DFT results

[ωB97M-V/C-PCM//B3LYP-D4] rupture of the silicon–carbon bond of the low-k organosilicate model compound Si(OH)2F-CH3 by the F⁻ anion in an aqueous medium, 3 further explicit waters, etchant at 1 mol/L, associative path (remark: this method missed its lab check; the change with temperature is unreliable): log10 of the Eyring rate per bond in s⁻¹ (80 °C, 1 mol/L of etchant) = -13.0